Task: estimate the r²SCAN result for Re substituting for Sc in zircon-type ScVO4 (I41/amd) (1 in 6).
Answer: lattice parameter a 6.730 angstrom, lattice parameter c 6.187 angstrom, average bond length at the dopant site (8 nearest neighbors) 2.286 angstrom and change in cell volume per atom -0.424 %

Q: What does GGA-PBEsol give for AlPtU (P-62m, #189)?
A: The mean atomic volume is 18.8 Å³ per atom.

Q: What does HSE give for a (110)-oriented surface of Mg2O3Zn (Cmc21, #36) (9.8 Å film)?
A: The conduction band minimum below the vacuum level is 2.74 eV.

Task: estimate the HSE result for AgAlMo3Nb3 (R3, #146).
Answer: DOS near EF (about ±0.4 eV) 0.810 states/eV per atom